Relaxed structures from a DFT study of La on Zn's site in Zn4SeS3 (P-43m)

They can include metastable forms and reference structures, such as a clean host or a free molecule. Learned potentials proposed many of the starting structures, and made any amorphous part.

A periodic cell (LaS18Se6Zn23, charge +1), relaxed in r2SCAN:
48
Lattice="-5.4591 -5.4591 5.4591 -5.4591 5.4591 5.4591 -5.4591 0 -10.9182" pbc="T T T"
Zn -6.975 1.377 -6.808
S -7.97 -2.453 -5.758
Se -5.374 0.072 -5.527
S -8.232 2.719 -5.419
Zn -6.739 -1.274 -4.105
Zn -9.524 1.359 -4.068
La -9.236 -3.805 -3.79
S -10.872 2.726 -2.777
S -5.511 -2.722 -2.724
S -8.206 -0.05 -2.743
S -2.707 -0.034 -2.722
S -5.4 2.634 -2.719
S -11.209 -2.471 -2.51
Zn -12.258 1.393 -1.505
Zn -4.071 -1.389 -1.39
Zn -6.867 1.366 -1.399
Zn -9.576 -1.275 -1.281
Zn -9.524 3.917 -1.308
S -8.203 -2.73 -0.051
Se -5.468 -0.007 -0.002
Se -10.99 0.074 0.09
S -8.173 2.647 0.067
Zn -9.441 -4.082 1.41
Zn -12.229 -1.554 1.392
Zn -6.893 -1.375 1.374
Zn -4.082 1.434 1.356
Zn -6.847 4.03 1.417
Zn -9.522 1.398 1.477
S -2.724 0.053 2.646
S -5.501 -2.705 2.699
S -8.201 -0.016 2.748
S -5.45 2.714 2.743
S -13.391 -0.311 2.983
Zn -4.114 -1.294 3.911
Zn -6.869 -4.047 4.042
Zn -9.522 -1.424 4.048
Zn -6.864 1.397 4.058
Zn -4.069 4.049 4.061
Zn -12.2 1.358 4.184
Se -5.46 -5.443 5.449
S -8.192 -2.727 5.441
Se -5.469 -0.018 5.449
S -8.182 2.743 5.444
Se -10.841 -0.041 5.535
Zn -6.993 -1.298 6.813
Zn -6.85 4.058 6.843
Zn -9.515 1.467 6.867
S -8.25 0.056 8.208

A periodic cell (LaS18Se6Zn23, charge -1), relaxed in r2SCAN with forces of up to 0.19 eV/Å left:
48
Lattice="-5.4591 -5.4591 5.4591 -5.4591 5.4591 5.4591 -5.4591 0 -10.9182" pbc="T T T"
Zn -9.489 -1.301 -6.885
Zn -6.915 1.392 -6.837
S -7.828 -2.443 -5.739
Se -5.328 0.118 -5.521
S -8.206 2.731 -5.47
Se -10.91 0.015 -5.426
La -9.329 -3.974 -4.024
Zn -6.689 -1.252 -4.029
Zn -9.477 1.423 -4.048
S -8.116 0.085 -2.753
S -2.741 -0.061 -2.676
S -10.872 2.722 -2.749
S -5.407 2.677 -2.663
S -11.241 -2.529 -2.646
Zn -7.323 -3.612 -1.67
Zn -9.076 -1.859 -1.7
Zn -12.158 1.302 -1.437
Zn -4.051 -1.432 -1.334
Zn -6.853 1.428 -1.347
Zn -9.485 3.955 -1.324
Se -10.777 -0.118 -0.092
Se -5.472 -0.027 0.046
S -8.182 2.669 0.092
S -8.11 -2.638 0.391
Zn -12.141 -1.517 1.316
Zn -9.56 1.323 1.409
Zn -4.082 1.424 1.353
Zn -6.843 4.101 1.378
Zn -9.45 -4.057 1.51
Zn -6.808 -1.307 1.636
S -2.739 0.051 2.677
S -5.472 2.716 2.705
S -10.844 2.766 2.712
S -5.424 -2.722 2.866
S -13.398 -0.372 2.871
S -8.206 0.07 2.852
Zn -4.071 4.017 4.024
Zn -6.952 -4.037 4.051
Zn -9.631 -1.301 4.117
Zn -6.856 1.455 4.116
Se -5.675 5.271 5.341
S -8.258 -2.676 5.434
Se -11.077 0.119 5.404
S -8.243 2.678 5.539
Zn -7.028 -1.281 6.825
Zn -9.67 1.367 6.858
Zn -6.931 3.973 6.926
S -8.281 0.078 8.228

A periodic cell (LaS18Se6Zn23, charge -3), relaxed in r2SCAN with forces of up to 0.12 eV/Å left:
48
Lattice="-5.4591 -5.4591 5.4591 -5.4591 5.4591 5.4591 -5.4591 0 -10.9182" pbc="T T T"
Zn -6.57 -1.132 -9.253
Zn -6.114 0.655 -7.45
S -8.162 -2.55 -5.836
S -8.191 2.783 -5.433
Se -5.729 -0.154 -5.129
Zn -4.168 1.306 -4.105
Zn -9.446 1.421 -4.103
La -9.299 -4.33 -3.959
Zn -7.253 -1.831 -3.655
S -2.736 0.052 -2.782
S -10.893 2.574 -2.722
S -5.37 2.685 -2.657
S -11.047 -2.521 -2.592
S -8.258 0.099 -2.617
Zn -7.222 -3.508 -1.877
Zn -12.331 1.349 -1.454
Zn -6.91 1.497 -1.356
Zn -9.854 4.236 -1.418
Zn -9.622 -1.253 -1.296
Zn -3.822 -1.345 -1.259
Se -5.485 0.002 -0.049
S -8.326 -2.667 0.079
S -8.216 2.744 0.071
Se -11.039 0.102 0.192
Zn -4.132 1.441 1.317
Zn -6.832 4.125 1.339
Zn -6.904 -1.371 1.362
Zn -12.301 -1.549 1.486
Zn -9.436 1.446 1.498
S -5.498 -2.697 2.634
S -2.866 0.114 2.665
S -5.505 2.71 2.68
S -8.14 -0.009 2.788
S -10.553 2.774 2.932
S -13.309 -0.391 3.218
Zn -6.953 -3.938 3.929
Zn -4.165 -1.294 3.891
Zn -4.026 3.946 4.002
Zn -9.583 -1.288 4.121
Zn -6.883 1.461 4.122
Se -5.671 5.332 5.097
S -8.204 -2.679 5.437
Se -5.458 0.014 5.451
Se -10.952 0.135 5.452
S -8.035 2.796 5.633
Zn -9.492 1.412 6.799
Zn -6.88 -1.351 6.854
S -8.237 -0.015 8.171

A periodic cell (LaS18Se6Zn23, charge -2, atomic moments summing to 0.5 μB), relaxed in r2SCAN with forces of up to 0.16 eV/Å left:
48
Lattice="-5.4591 -5.4591 5.4591 -5.4591 5.4591 5.4591 -5.4591 0 -10.9182" pbc="T T T"
Zn -6.798 -1.335 -9.455
Zn -6.586 1.141 -7.012
Zn -9.422 3.957 -6.936
S -8.215 -2.626 -5.733
S -8.122 2.638 -5.535
Se -5.602 -0.188 -5.235
Zn -4.118 1.307 -4.111
Zn -9.471 1.45 -4.078
La -9.6 -4.121 -3.687
Zn -7.308 -1.962 -3.563
S -2.671 0.05 -2.785
S -8.194 0.114 -2.68
S -10.899 2.715 -2.731
S -11.193 -2.244 -2.444
Zn -7.125 -3.68 -1.803
Zn -12.337 1.41 -1.462
Zn -6.821 1.466 -1.409
Zn -3.85 -1.32 -1.336
Zn -9.513 -1.164 -1.264
Zn -9.631 3.955 -1.181
Se -5.448 -0.011 -0.044
S -8.294 -2.681 0.064
S -8.129 2.653 0.092
Se -11.007 0.146 0.158
Zn -4.079 1.411 1.325
Zn -6.797 4.12 1.332
Zn -12.278 -1.547 1.371
Zn -6.89 -1.385 1.354
Zn -9.434 1.401 1.517
S -5.496 -2.697 2.646
S -2.796 0.03 2.647
S -10.82 -2.759 2.739
S -5.442 2.727 2.655
S -8.115 -0.022 2.78
S -10.574 2.804 2.846
S -13.439 -0.456 3.043
Zn -4.126 -1.337 3.924
Zn -6.88 -3.986 3.972
Zn -9.554 -1.322 4.085
Zn -6.832 1.461 4.05
Se -5.575 5.294 5.188
S -8.175 -2.691 5.439
Se -5.436 0.044 5.427
Se -10.996 0.121 5.356
S -8.104 2.741 5.524
Zn -6.939 -1.24 6.804
Zn -9.584 1.422 6.764
S -8.284 0.074 8.14

A periodic cell (LaS18Se6Zn23, atomic moments summing to 0.5 μB), relaxed in r2SCAN with forces of up to 0.19 eV/Å left:
48
Lattice="-5.4591 -5.4591 5.4591 -5.4591 5.4591 5.4591 -5.4591 0 -10.9182" pbc="T T T"
Zn -6.943 1.382 -6.829
S -7.873 -2.421 -5.783
Se -5.358 0.086 -5.521
S -8.221 2.722 -5.449
Zn -6.729 -1.263 -4.059
Zn -9.504 1.386 -4.064
La -9.202 -3.871 -3.896
S -10.873 2.725 -2.775
S -5.464 -2.714 -2.735
S -8.168 0.019 -2.741
S -2.718 -0.044 -2.708
S -5.393 2.655 -2.701
S -11.219 -2.516 -2.592
Zn -12.215 1.35 -1.491
Zn -6.967 -3.952 -1.39
Zn -9.407 -1.51 -1.426
Zn -4.068 -1.411 -1.381
Zn -6.858 1.402 -1.383
Zn -9.516 3.92 -1.31
Se -10.878 -0.027 -0.019
Se -5.467 -0.012 0.014
S -8.178 2.649 0.084
S -8.15 -2.676 0.168
Zn -12.186 -1.547 1.343
Zn -9.446 -4.077 1.449
Zn -9.546 1.363 1.448
Zn -4.084 1.435 1.354
Zn -6.846 4.06 1.391
Zn -6.848 -1.332 1.506
S -2.736 0.059 2.654
S -5.465 2.722 2.724
S -5.469 -2.708 2.781
S -8.206 0.033 2.803
S -13.382 -0.382 2.942
Zn -4.074 -1.291 3.966
Zn -6.909 -4.046 4.055
Zn -9.58 -1.359 4.075
Zn -6.861 1.435 4.091
Zn -4.082 4.042 4.054
S -8.232 -2.697 5.43
Se -5.568 5.386 5.411
Se -5.466 -0.004 5.465
Se -10.963 0.057 5.465
S -8.225 2.716 5.488
Zn -7.006 -1.3 6.817
Zn -9.588 1.426 6.874
Zn -6.897 4.022 6.875
S -8.265 0.059 8.214

A periodic cell (LaS18Se6Zn23, charge +1), relaxed in r2SCAN with forces of up to 0.27 eV/Å left:
48
Lattice="-5.4591 -5.4591 5.4591 -5.4591 5.4591 5.4591 -5.4591 0 -10.9182" pbc="T T T"
Zn -7.003 1.382 -6.804
S -8.007 -2.467 -5.745
Se -5.432 0.059 -5.521
S -8.272 2.73 -5.427
Zn -6.8 -1.293 -4.087
Zn -9.572 1.375 -4.069
La -9.406 -3.941 -3.935
S -2.769 -0.032 -2.754
S -10.917 2.743 -2.774
S -5.524 -2.717 -2.733
S -8.23 -0.014 -2.745
S -5.435 2.656 -2.721
S -11.222 -2.466 -2.505
Zn -12.277 1.384 -1.499
Zn -4.1 -1.396 -1.4
Zn -6.883 1.378 -1.398
Zn -6.789 -4.059 -1.299
Zn -9.566 -1.28 -1.297
Zn -9.551 3.929 -1.302
S -8.228 -2.718 -0.033
Se -5.492 -0.012 -0.01
Se -11.005 0.057 0.073
S -8.2 2.652 0.06
Zn -4.107 1.42 1.343
Zn -9.5 -4.07 1.389
Zn -12.262 -1.538 1.387
Zn -1.488 -1.452 1.389
Zn -6.912 -1.376 1.376
Zn -6.879 4.035 1.41
Zn -9.554 1.393 1.463
S -5.532 -2.705 2.712
S -8.227 -0.015 2.739
S -2.758 0.05 2.651
S -5.489 2.69 2.716
S -13.428 -0.285 2.977
Zn -4.143 -1.295 3.928
Zn -6.953 -4.037 3.998
Zn -9.558 -1.401 4.047
Zn -4.097 4.017 4.013
Zn -6.894 1.385 4.057
Se -5.614 5.363 5.341
S -8.225 -2.718 5.437
S -8.247 2.704 5.435
Se -10.906 -0.032 5.512
Se -5.504 -0.018 5.455
Zn -7.024 -1.296 6.826
Zn -9.584 1.444 6.864
S -8.287 0.061 8.209

A periodic cell (LaS18Se6Zn23, atomic moments summing to 0.5 μB), relaxed in r2SCAN with forces of up to 0.23 eV/Å left:
48
Lattice="-5.4591 -5.4591 5.4591 -5.4591 5.4591 5.4591 -5.4591 0 -10.9182" pbc="T T T"
Zn -6.916 1.381 -6.904
S -7.855 -2.405 -5.849
Se -5.357 0.08 -5.561
S -8.193 2.724 -5.518
Zn -6.729 -1.268 -4.095
Zn -9.475 1.389 -4.127
La -9.07 -3.983 -3.978
S -8.162 0.018 -2.779
S -10.851 2.729 -2.841
S -11.145 -2.581 -2.697
S -2.72 -0.053 -2.75
S -5.378 2.63 -2.738
Zn -12.194 1.362 -1.55
Zn -9.424 -1.518 -1.498
Zn -6.926 -3.972 -1.385
Zn -4.06 -1.424 -1.417
Zn -6.858 1.399 -1.411
Zn -9.52 3.91 -1.342
Se -10.887 -0.041 -0.065
Se -5.46 -0.019 -0.03
S -8.155 -2.674 0.104
S -8.177 2.64 0.06
Zn -12.174 -1.572 1.31
Zn -4.083 1.434 1.313
Zn -9.434 -4.083 1.399
Zn -9.534 1.338 1.41
Zn -6.844 4.05 1.368
Zn -6.841 -1.345 1.452
S -2.739 0.056 2.607
S -5.463 -2.724 2.725
S -10.92 2.725 2.683
S -5.462 2.712 2.691
S -8.197 0.011 2.759
S -13.318 -0.429 2.967
Zn -4.082 -1.299 3.916
Zn -6.904 -4.057 4.001
Zn -9.569 -1.377 4.033
Zn -6.859 1.414 4.047
Zn -4.085 4.048 4.009
S -8.22 -2.711 5.386
Se -5.454 -0.007 5.423
S -8.213 2.701 5.442
Se -5.565 5.391 5.371
Se -10.932 0.032 5.452
Zn -6.971 -1.332 6.774
Zn -9.554 1.408 6.844
Zn -6.903 4.024 6.825
S -8.227 0.036 8.172

A periodic cell (LaS18Se6Zn23, charge -1), relaxed in r2SCAN with forces of up to 0.23 eV/Å left:
48
Lattice="-5.4591 -5.4591 5.4591 -5.4591 5.4591 5.4591 -5.4591 0 -10.9182" pbc="T T T"
Zn -6.892 1.407 -6.892
S -7.858 -2.407 -5.782
Se -5.357 0.093 -5.532
S -8.212 2.726 -5.507
La -9.136 -4.168 -4.097
Zn -9.472 1.396 -4.08
Zn -6.715 -1.274 -4.03
S -11.142 -2.647 -2.771
S -10.872 2.724 -2.794
S -2.748 -0.051 -2.706
S -8.142 0.058 -2.75
S -5.401 2.639 -2.676
Zn -8.951 -2.039 -1.911
Zn -7.178 -3.747 -1.565
Zn -12.183 1.339 -1.471
Zn -4.048 -1.426 -1.355
Zn -6.876 1.414 -1.359
Zn -9.525 3.914 -1.305
Se -10.876 -0.094 -0.075
Se -5.48 -0.03 0.022
S -8.195 2.644 0.103
S -8.162 -2.619 0.314
Zn -12.155 -1.563 1.321
Zn -4.095 1.422 1.342
Zn -9.587 1.301 1.402
Zn -6.86 4.088 1.37
Zn -9.458 -4.071 1.455
Zn -1.482 -1.456 1.452
Zn -6.836 -1.316 1.581
S -2.764 0.057 2.668
S -5.491 2.708 2.697
S -10.836 2.761 2.707
S -5.448 -2.72 2.824
S -8.227 0.045 2.831
S -13.333 -0.463 2.983
Zn -6.966 -4.022 4.031
Zn -4.084 -1.284 4.015
Zn -4.106 4.027 4.009
Zn -9.644 -1.319 4.097
Zn -6.891 1.447 4.091
Se -5.691 5.308 5.33
S -8.273 -2.68 5.42
Se -11.053 0.114 5.424
Se -5.486 0.028 5.474
S -8.244 2.688 5.526
Zn -6.99 -1.336 6.822
Zn -9.633 1.366 6.867
S -8.259 0.044 8.21

A periodic cell (LaS18Se6Zn23, charge -1), relaxed in r2SCAN with forces of up to 0.15 eV/Å left:
48
Lattice="-5.4591 -5.4591 5.4591 -5.4591 5.4591 5.4591 -5.4591 0 -10.9182" pbc="T T T"
Zn -6.912 1.355 -6.739
S -7.967 -2.514 -5.761
S -8.226 2.793 -5.457
Se -5.548 -0.053 -5.363
Se -10.909 0.032 -5.421
La -9.388 -4.104 -4.053
Zn -4.113 1.359 -4.073
Zn -9.51 1.487 -4.048
Zn -7.153 -1.68 -3.669
S -2.763 0.011 -2.746
S -8.174 0.233 -2.686
S -10.903 2.786 -2.744
S -11.188 -2.589 -2.579
Zn -9.019 -1.834 -1.841
Zn -7.128 -3.712 -1.634
Zn -3.999 -1.381 -1.361
Zn -12.183 1.341 -1.442
Zn -6.837 1.517 -1.348
Zn -9.575 3.996 -1.22
Se -10.84 -0.063 -0.054
Se -5.468 -0.002 -0.007
S -8.175 2.709 0.113
S -8.193 -2.687 0.215
Zn -4.083 1.423 1.345
Zn -12.173 -1.46 1.362
Zn -9.523 1.32 1.398
Zn -6.841 4.126 1.39
Zn -1.485 -1.434 1.456
Zn -6.846 -1.341 1.475
S -2.749 0.078 2.691
S -5.475 2.712 2.69
S -10.838 -2.734 2.776
S -5.458 -2.695 2.771
S -8.163 0.027 2.798
S -10.736 2.732 2.758
S -13.426 -0.332 2.984
Zn -6.976 -3.98 3.982
Zn -4.084 -1.286 3.997
Zn -4.073 4.029 3.985
Zn -9.574 -1.296 4.107
Zn -6.859 1.441 4.093
Se -5.733 5.28 5.238
Se -11.016 0.104 5.421
S -8.224 -2.669 5.451
S -8.219 2.699 5.517
Zn -9.614 1.384 6.849
Zn -6.953 -1.314 6.857
S -8.247 0.064 8.2

A periodic cell (LaS18Se6Zn23, charge +1), relaxed in r2SCAN:
48
Lattice="-5.4591 -5.4591 5.4591 -5.4591 5.4591 5.4591 -5.4591 0 -10.9182" pbc="T T T"
Zn -6.944 1.396 -6.802
S -7.97 -2.465 -5.708
Se -10.914 0.004 -5.454
Se -5.397 0.061 -5.5
S -8.216 2.741 -5.422
Zn -9.51 1.387 -4.055
La -9.385 -3.979 -3.967
Zn -6.763 -1.288 -4.048
S -10.876 2.746 -2.765
S -5.477 -2.715 -2.716
S -8.186 0.002 -2.72
S -2.732 -0.024 -2.747
S -5.398 2.67 -2.709
S -11.137 -2.499 -2.534
Zn -12.239 1.404 -1.478
Zn -4.056 -1.391 -1.391
Zn -6.844 1.392 -1.385
Zn -6.759 -4.051 -1.292
Zn -9.52 -1.295 -1.307
Zn -9.519 3.944 -1.295
S -8.177 -2.709 -0.01
Se -5.454 -0.006 -0.003
Se -10.954 0.056 0.071
S -8.172 2.659 0.065
Zn -9.46 -4.053 1.395
Zn -12.224 -1.514 1.407
Zn -6.866 -1.368 1.4
Zn -4.067 1.425 1.353
Zn -6.855 4.035 1.418
Zn -9.515 1.398 1.474
S -5.481 -2.703 2.726
S -2.718 0.057 2.669
S -5.455 2.698 2.722
S -8.19 -0.008 2.753
S -13.41 -0.258 2.98
Zn -4.094 -1.293 3.949
Zn -6.916 -4.027 4.003
Zn -4.045 4.013 4.01
Zn -9.518 -1.396 4.061
Zn -6.861 1.399 4.066
Se -5.586 5.343 5.328
S -8.184 -2.712 5.449
Se -10.876 -0.031 5.525
S -8.21 2.71 5.455
Zn -6.956 -1.303 6.832
Zn -9.537 1.434 6.883
Zn -6.91 4.014 6.868
S -8.224 0.056 8.216

A periodic cell (LaS18Se6Zn23, charge -1), relaxed in r2SCAN with forces of up to 0.34 eV/Å left:
48
Lattice="-5.4591 -5.4591 5.4591 -5.4591 5.4591 5.4591 -5.4591 0 -10.9182" pbc="T T T"
Zn -6.929 1.378 -6.728
S -8.193 -2.644 -5.681
Se -10.887 0.023 -5.487
Se -5.549 -0.064 -5.427
S -8.26 2.758 -5.424
Zn -4.086 1.324 -4.14
Zn -9.533 1.414 -4.022
La -9.541 -4.17 -3.685
Zn -7.37 -2.029 -3.471
S -2.662 0.057 -2.806
S -8.19 0.092 -2.693
S -10.933 2.737 -2.726
S -11.251 -2.391 -2.447
Zn -7.024 -3.752 -1.7
Zn -3.88 -1.31 -1.388
Zn -12.339 1.404 -1.447
Zn -6.808 1.445 -1.417
Zn -9.489 -1.269 -1.31
Zn -9.586 3.909 -1.201
Se -5.421 -0.004 -0.038
S -8.234 -2.675 0.074
Se -10.971 0.096 0.091
S -8.118 2.645 0.085
Zn -4.039 1.413 1.319
Zn -6.792 4.117 1.33
Zn -12.229 -1.512 1.392
Zn -6.85 -1.368 1.375
Zn -9.452 1.382 1.48
S -5.432 2.713 2.649
S -10.813 -2.775 2.723
S -5.443 -2.67 2.672
S -2.685 0.071 2.659
S -8.128 -0.018 2.762
S -10.614 2.836 2.759
S -13.412 -0.443 3.049
Zn -4.047 -1.314 3.94
Zn -6.875 -3.966 3.952
Zn -6.827 1.434 4.033
Zn -9.554 -1.329 4.064
Se -5.585 5.35 5.228
S -8.179 -2.686 5.413
Se -10.978 0.123 5.356
S -8.139 2.724 5.47
Zn -6.947 -1.279 6.788
Zn -9.581 1.425 6.777
Zn -6.847 4.05 6.845
S -8.261 0.068 8.132
Zn -9.491 -1.438 9.414

A periodic cell (LaS36Se12Zn47, charge +1), relaxed in r2SCAN:
96
Lattice="5.4591 10.9182 5.4591 5.4591 5.4591 -10.9182 -5.4591 10.9182 -5.4591" pbc="T T T"
Zn 1.376 14.847 -12.221
Se 0.012 16.397 -10.955
S 2.717 19.094 -10.961
S 2.776 13.597 -10.872
Zn -1.4 14.992 -9.565
Zn 3.919 9.632 -9.546
Zn 1.394 12.316 -9.533
Zn 4.081 14.965 -9.486
Zn 1.404 17.776 -9.513
Zn 4.052 20.437 -9.539
S 0.049 13.698 -8.255
S 5.488 13.646 -8.167
S 2.751 16.395 -8.2
S 5.451 19.118 -8.208
S 2.725 21.836 -8.209
S 5.453 24.561 -8.199
S 2.671 10.982 -8.149
S 5.163 8.441 -7.961
Zn -1.306 12.313 -6.996
Zn 1.36 9.533 -6.862
Zn 1.421 15.001 -6.871
Zn 4.068 17.8 -6.863
Zn 6.839 20.442 -6.88
Zn 1.399 20.456 -6.864
Zn 4.043 23.228 -6.88
Zn 3.933 6.85 -6.773
Zn 4.05 12.359 -6.847
Zn 6.873 15.007 -6.849
Zn 6.822 9.632 -6.746
S -2.497 13.902 -5.763
Se -0.035 10.939 -5.453
S 8.191 13.653 -5.464
Se 5.458 16.395 -5.462
Se 0.068 16.462 -5.495
S 2.744 19.138 -5.476
S 8.171 19.127 -5.467
Se 5.458 21.849 -5.475
S 2.67 8.236 -5.42
Se 5.429 11.002 -5.389
S 2.715 13.673 -5.448
Zn 1.381 6.857 -4.087
Zn -1.302 9.389 -4.088
Zn 1.405 12.318 -4.061
Zn 4.058 15.002 -4.06
Zn 9.499 14.973 -4.059
Zn -1.284 15.091 -4.099
Zn 1.439 17.828 -4.06
Zn 6.843 17.8 -4.062
Zn 4.062 20.456 -4.078
Zn 4.049 9.539 -4.042
Zn 6.868 12.368 -4.021
La -3.809 12.576 -3.818
S 2.765 5.524 -2.801
S 0.047 8.135 -2.693
S 5.472 8.21 -2.749
S 2.714 10.931 -2.717
S -0.041 13.634 -2.744
S 5.443 13.675 -2.721
S -2.736 16.342 -2.739
S 2.711 16.382 -2.738
S 8.175 16.39 -2.739
S 0 19.113 -2.732
S 5.441 19.122 -2.735
S 2.723 21.851 -2.747
S -2.498 10.626 -2.501
Zn 1.374 4.174 -1.544
Zn -1.395 6.824 -1.399
Zn 4.067 6.894 -1.419
Zn 1.43 9.5 -1.385
Zn 4.051 12.334 -1.401
Zn 1.384 14.979 -1.413
Zn 6.843 14.991 -1.406
Zn -1.4 17.782 -1.406
Zn 4.041 17.773 -1.422
Zn 1.406 20.43 -1.423
Zn -1.288 12.275 -1.288
Se 0.013 5.436 0.011
S 2.753 8.185 0.024
Se 5.455 10.934 -0.009
S 2.714 13.66 -0.015
S 8.187 13.66 -0.024
Se -0.008 16.378 -0.013
Se 5.443 16.387 -0.014
S 2.722 19.099 -0.009
Se 0.078 10.886 0.074
Zn 1.408 6.861 1.406
Zn 4.07 9.547 1.41
Zn 1.434 12.342 1.428
Zn 6.856 12.337 1.376
Zn 4.042 14.985 1.372
Zn 1.398 17.766 1.395
S 5.453 13.668 2.705
S 2.727 16.374 2.723
S 2.754 10.943 2.752
Zn 4.062 12.362 4.059
Se 5.455 10.918 5.449

A periodic cell (LaS36Se12Zn47, charge -1), relaxed in r2SCAN:
96
Lattice="5.4591 10.9182 5.4591 5.4591 5.4591 -10.9182 -5.4591 10.9182 -5.4591" pbc="T T T"
S 2.725 10.907 -13.63
Zn 3.616 18.188 -12.615
Zn 1.845 19.934 -12.631
Zn 4.059 23.235 -12.284
Zn 1.379 14.848 -12.231
Se 0 10.915 -10.899
Se 5.466 10.874 -10.889
S 2.774 13.588 -10.874
Se 0.033 16.393 -10.924
Se 5.441 21.804 -10.887
S 2.746 19.134 -10.553
Zn 4.132 15.03 -9.575
Zn 6.766 17.717 -9.585
Zn 3.938 9.573 -9.517
Zn 1.426 12.307 -9.513
Zn 6.86 12.327 -9.492
Zn -1.373 15.003 -9.517
Zn 6.838 23.203 -9.514
Zn 1.383 17.751 -9.388
Zn 4.089 20.476 -9.335
S 5.437 13.639 -8.197
S 0.057 13.662 -8.241
S 2.754 16.318 -8.157
S 8.113 16.347 -8.232
S 5.427 24.524 -8.163
S 2.681 10.945 -8.144
S 5.509 19.08 -8.128
S 2.701 21.886 -8.107
S 5.125 8.307 -8.029
Zn -1.296 12.287 -6.972
Zn 6.839 14.935 -6.856
Zn 4.068 17.74 -6.861
Zn 9.423 17.745 -6.912
Zn 1.385 20.415 -6.858
Zn 3.932 6.813 -6.762
Zn 1.381 9.506 -6.849
Zn 4.136 12.248 -6.805
Zn 1.437 14.939 -6.836
Zn 6.86 20.428 -6.831
Zn 4.028 23.248 -6.795
S -2.466 13.887 -5.76
Se 5.566 10.778 -5.569
Se 10.705 16.148 -5.617
S 2.755 13.594 -5.461
Se 0.04 16.393 -5.494
S 2.744 19.095 -5.469
S 8.169 19.077 -5.454
S 2.712 2.738 -5.398
S 2.67 8.2 -5.407
Se -0.027 10.905 -5.435
S 8.119 13.577 -5.439
Se 5.451 16.337 -5.439
Zn 1.392 6.831 -4.065
Zn -1.329 9.339 -4.094
Zn 4.117 9.558 -4.111
Zn 6.763 12.207 -4.088
Zn 1.421 17.75 -4.085
Zn 6.846 17.735 -4.053
Zn 4.061 20.409 -4.073
Zn 1.431 12.3 -4.041
La -3.94 12.399 -4.027
Zn 4.051 14.923 -4.048
Zn 9.419 14.867 -4.02
Zn -1.324 15.034 -3.999
S 2.754 5.498 -2.768
S -0.004 19.052 -2.769
S 0.048 8.113 -2.7
S 5.405 8.192 -2.688
S 2.739 10.886 -2.735
S 5.435 13.594 -2.715
S 0.102 13.676 -2.748
S 8.144 16.319 -2.698
S 2.742 16.36 -2.738
S 5.459 19.086 -2.73
S 2.729 21.809 -2.727
S -2.572 10.544 -2.596
Zn 1.382 4.133 -1.504
Zn 1.395 20.35 -1.459
Zn -1.384 6.828 -1.387
Zn 4.032 6.88 -1.357
Zn 1.342 9.583 -1.361
Zn 4.024 12.286 -1.384
Zn 6.815 14.914 -1.382
Zn 1.43 14.973 -1.372
Zn 4.069 17.733 -1.42
Se -0.127 11.036 -0.133
S 2.683 8.202 0.001
Se 5.44 10.892 0.021
S 2.721 13.622 0.027
Se 5.44 16.343 0.011
S 2.718 19.043 -0.033
Zn 4.028 9.489 1.407
Zn 6.835 12.288 1.411
Zn 4.028 14.955 1.406
S 2.766 5.524 2.717
S 5.434 13.625 2.744

A periodic cell (LaS36Se12Zn47, atomic moments summing to 0.5 μB), relaxed in r2SCAN with forces of up to 0.12 eV/Å left:
96
Lattice="5.4591 10.9182 5.4591 5.4591 5.4591 -10.9182 -5.4591 10.9182 -5.4591" pbc="T T T"
Zn 3.971 17.897 -12.349
Zn 1.379 14.855 -12.241
Se 0.026 16.404 -10.951
S 2.781 13.597 -10.892
Se 5.454 21.842 -10.917
S 2.738 19.135 -10.79
Zn 1.411 12.312 -9.553
Zn -1.371 15.014 -9.557
Zn 3.942 9.597 -9.546
Zn 4.097 15.007 -9.547
Zn 1.398 17.782 -9.473
Zn 4.069 20.479 -9.451
S 0.063 13.688 -8.275
S 2.679 10.964 -8.171
S 5.462 13.653 -8.209
S 2.751 16.374 -8.201
S 5.482 19.112 -8.195
S 2.71 21.879 -8.176
S 5.44 24.551 -8.188
S 5.154 8.378 -8.004
Zn -1.286 12.304 -7.004
Zn 1.376 9.527 -6.873
Zn 6.95 9.456 -6.868
Zn 4.085 12.313 -6.866
Zn 1.427 14.98 -6.88
Zn 6.849 14.978 -6.876
Zn 4.069 17.787 -6.884
Zn 6.849 20.442 -6.876
Zn 1.397 20.453 -6.872
Zn 4.034 23.249 -6.853
Zn 3.939 6.835 -6.787
S -2.442 13.933 -5.811
Se -0.019 10.935 -5.452
Se 5.488 10.908 -5.491
S 2.733 13.637 -5.485
S 8.157 13.637 -5.466
Se 10.834 16.293 -5.521
Se 0.066 16.443 -5.503
Se 5.448 16.378 -5.47
S 2.749 19.131 -5.491
S 8.174 19.111 -5.483
Se 5.456 21.85 -5.476
S 2.731 2.754 -5.45
S 2.67 8.224 -5.437
Zn 1.397 6.846 -4.098
Zn -1.3 9.378 -4.094
Zn 4.07 9.535 -4.092
Zn 1.427 12.325 -4.06
Zn 6.819 12.314 -4.073
Zn 9.473 14.941 -4.051
Zn 4.044 14.968 -4.083
Zn -1.296 15.079 -4.065
Zn 1.441 17.81 -4.084
Zn 6.847 17.774 -4.081
Zn 4.066 20.436 -4.087
La -3.795 12.529 -3.932
S 2.777 5.524 -2.804
S 0.037 13.672 -2.761
S 2.734 16.384 -2.761
S 0.009 19.105 -2.763
S 2.739 21.838 -2.756
S -2.727 5.464 -2.735
S 0.067 8.128 -2.713
S 5.446 8.214 -2.734
S 2.736 10.912 -2.746
S 5.439 13.652 -2.741
S -2.704 16.403 -2.745
S 8.157 16.363 -2.728
S 5.457 19.109 -2.747
S -2.516 10.575 -2.541
Zn 1.387 4.17 -1.544
Zn -1.376 6.837 -1.408
Zn 4.061 6.899 -1.401
Zn 1.395 9.549 -1.396
Zn 4.04 12.322 -1.419
Zn 1.41 14.999 -1.411
Zn 6.837 14.959 -1.407
Zn -1.391 17.809 -1.399
Zn 4.054 17.767 -1.437
Zn 1.401 20.42 -1.437
Se 0.019 5.434 0.009
S 2.722 8.206 -0.006
Se 5.454 10.932 -0.011
Se -0.019 10.972 -0.047
S 2.722 13.655 -0.016
Se 5.444 16.376 -0.022
S 2.735 19.094 -0.034
Zn 1.416 6.871 1.404
Zn 4.054 9.526 1.388
Zn 1.383 12.315 1.363
Zn 6.855 12.332 1.387
Zn 4.039 14.978 1.377
Zn 1.404 17.779 1.391
S 2.707 10.922 2.701
S 5.447 13.661 2.712
Zn 4.032 12.316 4.027
